Computed values

the reaction CO* → C* + O* on Mo(110) precovered with 10.7 F per nm², 1.12 nm² cell by harmonic transition-state theory on RPBE//rev-vdW-DF2 (remark: the layer rearranges into a higher form than its reference, and a lower one may exist; the layer has a lower arrangement that the search missed) => log10 of the rate constant of the forward reaction in s⁻¹ at 200 °C -5.5, log10 of the rate constant of the forward reaction in s⁻¹ at 300 °C -2.5, log10 of the rate constant of the forward reaction in s⁻¹ at 400 °C -0.4
amorphous In-Ga oxide (In:Ga = 2:1), Ga atom (bonded to 5 O at 1.92 to 1.98 Å), defect-free, quenched sample 8 by LAK on r2SCAN geometries (remark: such values missed their lab check; a learned potential made the glass) => ⁷¹Ga C_Q 20.3 MHz
the reaction Ti(C6H6)2(NH3)* → Ti(C6H6)2* + NH3* on N/Ti-terminated TiN(100) by harmonic transition-state theory on RPBE//rev-vdW-DF2 => log10 of the rate constant of the forward reaction in s⁻¹ at 200 °C 13.0, log10 of the rate constant of the forward reaction in s⁻¹ at 300 °C 13.1, log10 of the rate constant of the forward reaction in s⁻¹ at 400 °C 13.1, log10(k_rev/s⁻¹) at 300 °C, per site at unit coverages 5.7
regular aluminum–oxygen bond near the interface of Al₂O₃ on germanium(001), 0.9 Å into the amorphous Al2O3 from interface 1, the upper (001) face of Ge against Al2O3, total charge 0, reaction: Al-O + HF → Al-F + H-O by HISS (remark: one path at one site in one model; a route with other bond changes is lower; not checked against measurements) => forward barrier height 1.06 eV
clean Au(111) single-crystal surface, ordered monolayer of C6H6O (R-OH → RO* + ½ H2, R = phenyl) by r2SCAN+rVV10 on rev-vdW-DF2 geometries (remark: this kind of calculation missed its lab check; without the herringbone reconstruction) => surface density that minimises the energy per adsorbed molecule (3.43, 3.92 and 4.58 compared) 3.43 molecules/nm²
Rh(CH3C(O)CHC(CH2)O)(CO)2 adsorbed on Rh(100) by RPBE//rev-vdW-DF2 (remark: the same calculation in rev-vdW-DF2 missed its lab check) => E_f (vs. Rh(s), CH₄(g), H₂O(g), H₂(g)) 9.49 eV
one Br-for-Al substitution 2.9 Å deep in NiAl(100) with Al termination by BEEF-vdW on rescaled rev-vdW-DF2 geometries (remark: the same calculation in rev-vdW-DF2 missed its lab check on pure metals; the clean slab may be magnetic; run without spin, though it may be magnetic) => energy to replace one aluminum atom with bromine, referred to gaseous HBr less half a molecule of H₂ and to solid aluminum 4.32 eV
amorphous InGaZnO4 of low density (5.24 g/cm³), Ga atom (bonded to 4 O; 3.98 Å from the defect) at an O vacancy with one H 2.5 Å away (charge -1; as H on metal; the missing O was bonded to 2 In and 2 Zn; the metals nearest to the vacant site are In at 1.7 Å, Zn at 1.8 Å, In at 2.1 Å, Zn at 2.3 Å and Ga at 3.4 Å) by DFT-r2SCAN (remark: such values missed their lab check; a learned potential made the glass; it may ionize in a larger cell; metals trap two of the electrons, and in HSE06 such forms are almost never as stable as charge +1) => ⁷¹Ga C_Q 5.5 MHz, quadrupolar asymmetry parameter ηQ 0.78